Calculated properties

AsB (No. 216), compressed along the [110] axis, cell otherwise free to relax
functional: r²SCAN
strain energy (at 22% compressive strain): 901.1 meV/atom

B4 OZn, osmium atom occupying a zinc lattice site, net charge +1, electron spin 3/2, roughly Cs local symmetry
functional: PBEsol on HSE06 geometries
remark: the ground state is unsure
net spin on all the O atoms: 0.84 electrons
net spin on all the Os atoms: 1.96 electrons
net spin on all the Zn atoms: 0.19 electrons

m-O2Zr, pair made of a carbon atom occupying an oxygen lattice site and a gallium atom occupying a zirconium lattice site, charge-state-specific ground-state geometry
functional: r²SCAN
remark: the supercell may bias an open shell's anisotropy; not checked against measurements
slope of the formation energy with tensile biaxial strain in the (001) plane (charge +2, Fermi level at the valence band top): -140 meV/%
slope of the formation energy with tensile strain under uniaxial stress along [100] (charge +2, Fermi level at the valence band top): -52 meV/%

Bi3SbTe6 (No. 166), interstitial argon atom, chemically ordered alloy
functional: DD-RSH-CAM
remark: a lower state may be missing; this method missed its lab check
only stable charge: 0.00 e

amorphous indium gallium zinc oxide with an atomic ratio of In:Ga:Zn = 2:1:2, Zn atom (bonded to 5 O; 3.25 Å from the defect) at an O vacancy holding two H (charge 0; as two H on metals; the missing O was bonded to 3 In and 1 Zn; nearest metals In at 2.0 Å, Zn at 2.1 Å, In at 2.2 Å, In at 2.3 Å and Zn at 3.6 Å)
functional: LAK on r2SCAN geometries
remark: such values missed their lab check; a learned potential made the glass; the sign means little, as η is near 1
quadrupole coupling C_Q of ⁶⁷Zn: -16.4 MHz

Mo (No. 229), cadmium diffusing by the vacancy mechanism, substitutional on the Mo site, paired with V_Mo
functional: r²SCAN
Bader charge of Cd (in the lowest state): -0.23 e
magnetic moment of Cd (in the lowest state): 0 μB
relaxation volume (in the lowest state): -3.3 Å³
shortest Cd-Mo distance (in the lowest state): 2.75 Å

bilayer of GaSe-type Ga2SeTe (Te-Ga-Ga-Se from the bottom) on ZrSe2 in AbC AccA stacking, bottom-up stacking notation, uppercase anions, strained into a commensurate 1×1 cell
functional: optB86b-vdW
remark: not checked against measurements; rough, as the gap is nearly or fully closed
electrostatic potential step (vacuum above minus below): 20.5 mV
interlayer shear mode of rigid layers: 15.3 cm-1
interlayer breathing mode of rigid layers: 29.0 cm-1

Ge-centred dangling bond with Si₂Ge back-bonds near the SiO2/Si0.5Ge0.5(001) interface with Si0.5Ge0.5 at its own relaxed lattice constant, 1.4 Å into the Si0.5Ge0.5 from interface 1, total charge +1, reaction: Ge-H + H on an anion → bare Ge + H2
functional: HSE06
remark: one path at one site in one model; this method missed its lab check
energy of the transition state relative to the neutral dangling bond alone, H2 in the gas and a hole at the valence edge of Si0.5Ge0.5: 0.53 eV
energy of the final state relative to the neutral dangling bond alone, H2 in the gas and a hole at the valence edge of Si0.5Ge0.5: 0.14 eV